WPd7 (space group I4/mmm, No. 139)
functional: GGA-PBEsol
shear modulus: 86 GPa
tensile modulus: 230 GPa

Al17O21N3 (space group P1)
functional: HSE
calculated band gap: 5.91 eV

Ca7YCo2O12 (space group R3, No. 146)
functional: r2SCAN+U
V/N: 12.1 Å³ per atom

Ti7Bi (space group I4/mmm, No. 139)
functional: r2SCAN+rVV10
ρ: 6.24 g cm⁻³
E_hull (compound itself excluded from the hull): 34 meV per atom
cohesive energy: 4.69 eV per atom
density of states at the Fermi level: 0.82 per eV per atom

MgZnSi2As4 (space group I-4, No. 82), Ir dopant on a Si site (Ir_Si)
functional: r2SCAN, against HSE06's band edges
donor energy level below the bottom of the conduction band: 1.06 eV
acceptor ionisation energy (EA − EV): 1.18 eV
ionisation energy of the defect's deepest level with respect to the closer band edge: 0.75 eV

Ba2Bi3 (space group Immm, No. 71)
functional: r²SCAN
magnetic moment: 0.00 μ_B/atom

Sr3AlO4F (space group I4/mcm, No. 140)
functional: r²SCAN
r2SCAN electronic dielectric constant: 3.19

Bi7RhBr8 (space group P21/c, No. 14), Li in an interstitial position (Li_i)
functional: r2SCAN+rVV10, against HSE06's band edges
donor energy level below the bottom of the conduction band: 0.28 eV
acceptor ionisation energy (EA − EV): 1.03 eV
ionisation energy of the defect's deepest level with respect to the closer band edge: 0.28 eV

GeSiTe3 (space group P-31m, No. 162)
functional: r2SCAN+rVV10
bulk modulus K: 31 GPa

Sr24Ge7O36(CO4) (space group I-4m2, No. 119)
functional: r2SCANh
formation enthalpy: -2.75 eV per atom

La4Ir(001) surface (space group I41/amd, No. 141)
functional: r²SCAN
work function: 2.65 eV

Hf5Co2Te2 (space group Cmcm)
functional: r²SCAN
formation enthalpy: -0.53 eV per atom

AgCO2N3 (space group Pbcm)
functional: HSE
calculated band gap: 3.97 eV

K2CaBr4 (space group Pbam, No. 55)
functional: r2SCAN+rVV10
formation enthalpy: -2.14 eV per atom

ZnAl2S4 (space group Fd-3m)
functional: r²SCAN
remark: no self-trapped carrier was found
self-trapping energy for holes: 0.00 eV

ThHfNb2C4 (space group P2/m, No. 10), neutral C vacancy (V_C)
functional: r²SCAN
change in net magnetic moment per vacancy: 0.00 μ_B